Calculated properties

r2SCAN gives SrNi2Sb2 (I4/mmm) an E_form of -0.6 eV/atom.